First-principles data

[r²SCAN] HfPt3 (R-3m): ρ_calc = 19.70 g cm⁻³, energy relative to competing phases = 10 meV atom⁻¹, cohesive energy E_c = 6.99 eV/atom, electronic density of states at the Fermi level N(E_F) = 0.15 per eV per atom
[r²SCAN] Pd4Tl (I4/m): ρ_calc = 12.94 g cm⁻³, energy relative to competing phases = -2 meV atom⁻¹, cohesive energy E_c = 3.90 eV/atom, electronic density of states at the Fermi level N(E_F) = 0.40 per eV per atom
[r²SCAN] calcite-type GaBO3 (R-3c): ρ_calc = 4.98 g cm⁻³, energy relative to competing phases = -28 meV atom⁻¹, cohesive energy E_c = 5.85 eV/atom
[r²SCAN] ZrTa3C4 (R-3m): ρ_calc = 12.28 g cm⁻³, energy relative to competing phases = 4 meV atom⁻¹, cohesive energy E_c = 8.29 eV/atom, electronic density of states at the Fermi level N(E_F) = 0.28 per eV per atom